Simulation summary

transition-state theory on r²SCAN+rVV10 predicts that H2 adsorbed on a full inhibitor layer of ethanol (bound by EtOH → C2H5O* + ½ H2; 5.9 per nm²) on bare Mo(110) (1.54 nm² cell, gas at 10 Pa) (remark: this method missed its lab check on layers' densities and losses; the reference surface relaxed to a lower form) has a log10 of the equilibrium fractional coverage of the molecular (non-dissociated) precursor state at 250 °C, ignoring its reactions of -6.9.
r2SCAN meta-GGA predicts that an In atom (bonded to 6 O; 3.02 Å from the defect) at interstitial H (charge -1; as a hydroxyl; nearest metals Zn at 2.6 Å, In at 2.7 Å, In at 2.8 Å, Zn at 2.9 Å and Zn at 2.9 Å) in amorphous indium zinc oxide with an atomic In:Zn ratio of 1:3 (remark: not checked against measurements; a learned potential made the glass; it may ionize in a larger cell; metals trap two of the electrons, and in HSE06 such forms are almost never as stable as charge +1; without the cell's charged background, about 0.2 eV higher per unit of positive charge; with the core hole its sign may differ) has an initial-state contribution to the In 1s binding energy shift from the average over In atoms in the defect-free film of -0.15 eV and an initial-state chemical shift of the In 1s XPS binding energy from the same atom's defect-free value of 0.13 eV.